GaAl2B2N5 (Imm2, No. 44); LDA (remark: doubtful: it includes the strain energy of another functional's geometry); E_f -1.19 eV/atom
intermetallic LaAu5 (F-43m, No. 216); PBEsol; E_f -0.50 eV/atom
RbNaTeI6 (P312, No. 149); r2SCAN; E_f -0.93 eV/atom
scandium aluminum tantalum oxide (ScAlTa2O8) (Imm2, No. 44); r2SCAN+D3(BJ); E_f -3.31 eV/atom
YHfCu (P4/nmm); LDA (remark: doubtful: it includes the strain energy of another functional's geometry); E_f -0.07 eV/atom
intermetallic NbMn4Al (F-43m, No. 216); r2SCAN; E_f 0.07 eV/atom
BeB2C2 (Pnnm, No. 58); HSE06; E_f 0.00 eV/atom
Na4Mg2Zn2SbAs3 (Fmm2, No. 42); AM05; E_f -0.31 eV/atom
intermetallic Hf2TiZr6Ag3 (Cmmm, No. 65); HSE06; E_f -0.05 eV/atom
Ag6As2O6SeS (R3, No. 146); r2SCAN; E_f -0.39 eV/atom
Ge4SSe2Te (P4/mmm, No. 123); revTPSS; E_f -0.18 eV/atom
cadmium tin oxide (Cd2SnO4) (Pbam, No. 55); PBEsol; E_f -1.39 eV/atom